DFT results

Calculations on HiPr-amd adsorbed on Al-terminated NiAl(100) (HiPr-amd: N,N'-diisopropylacetamidine) with rev-vdW-DF2 yield a minimum adsorbate–surface C–Al distance of 2.15 angstrom, a minimum adsorbate–surface N–Al distance of 1.99 angstrom, a max. C-C bond length (adsorbate) of 1.53 angstrom and a r_max(C–N), adsorbate-internal bonds of 1.56 angstrom. With rev-vdW-DF2, we obtain for CHCHCHC(ads) on Ni2Al3(10-11) with Al termination a minimum adsorbate–surface C–Al distance of 2.02 angstrom, a max. C-C bond length (adsorbate) of 1.49 angstrom and a C-H bond length of the adsorbed species of 1.10 angstrom.